formula & system & functional & remark & core-level Ru 3d5/2 binding-energy shift (relative to the substrate's own line) [eV] \\
\hline
bare RuAl(110) surface & surface Ru atom (bonded to 6 Al and 4 Ru, and to 2 Cl of the adsorbate; 0.2 Å above the adsorbate-free surface's top heavy atom) beside reacted InCl3 (split into ClIn (on Ru) and 2 × Cl (on Al and Ru)), coverage = 1.00/nm2 & PBEsol ΔSCF on r2SCAN+rVV10 geometries & its lab check passed, but had no case like this; other products may be lower & 0.20 \\